We ran DFT (LDA) on KZrSe2F (P21/m) and found that its theoretical electronic band gap is 1.08 eV. When the (010) surface plane of WSb2S (C2/m, No. 12) (6.4 Å film) is calculated with DFT (LDA) (remark: doubtful: it includes the strain energy of another functional's geometry), the surface formation energy is 1.08 J/m2.